wurtzite gallium nitride, As_{N}–V_{Ga} pair, N↑ − N↓ equivalent to 1 μB at q = 0 and 0 μB at q = -1 by HSE06 (remark: the same atoms are lower as another defect; it has rearranged away from the named sites; the carrier changes its orbital on the way; one vibration describes it poorly; one charge is never the lowest (negative U); such barriers missed their lab check, and real ones can be far lower) → Marcus barrier for electron capture in charge state 0 0.21 eV
alpha-quartz SiO2 (P3221), Cd on Si's site, net spin 1 μB at charge +1 and 0 μB at charge 0 by HISS (remark: it has rearranged away from the named sites; the same atoms are lower as another defect; such barriers missed their lab check, and real ones can be far lower) → non-radiative hole-capture barrier by Marcus theory, starting from charge state 0 0.03 eV
monoclinic HfO2 (P21/c), Sn on Hf's site, net spin 0 μB at charge 0 and 1 μB at charge -1 by r²SCAN (remark: one charge is never the lowest (negative U); the host also self-traps holes; from an extrapolated curve; such barriers missed their lab check, and real ones can be far lower) → non-radiative hole-capture barrier by Marcus theory, starting from charge state -1 2.07 eV
diamond cubic silicon, Ni_{Si} center, N↑ − N↓ equivalent to 1 μB at q = +1 and 0 μB at q = 0 by DD-r2SCAN (remark: the spin is unsure; a lower electronic state was found; such barriers missed their lab check, and real ones can be far lower) → Marcus barrier for electron capture in charge state +1 1.39 eV, non-radiative hole-capture barrier by Marcus theory, starting from charge state 0 0.00 eV
β-Si3N4 (P63/m), As on Si's site, net spin 1 μB at charge 0 and 0 μB at charge -1, in a metastable form at charge 0 by DD-r2SCAN (remark: it has rearranged away from the named sites; one charge is never the lowest (negative U); such barriers missed their lab check, and real ones can be far lower) → non-radiative hole-capture barrier by Marcus theory, starting from charge state -1 0.48 eV
4H-SiC (P63mc), vacancy of C, on the quasi-cubic site of C, net spin 0 μB at charge +2 and 1 μB at charge +1 by HSE06 (remark: the carrier changes its orbital on the way; such barriers missed their lab check, and real ones can be far lower) → Marcus barrier for electron capture in charge state +2 0.33 eV, Eb,p (classical, CC diagram, q = +1 before capture) 0.45 eV, non-radiative hole-capture barrier by Marcus theory, starting from charge state +1 0.51 eV
wurtzite aluminum nitride, Ni_{Al} center, N↑ − N↓ equivalent to 2 μB at q = -1 and 1 μB at q = -2 by r²SCAN (remark: such barriers missed their lab check, and real ones can be far lower) → Marcus barrier for electron capture in charge state -1 0.00 eV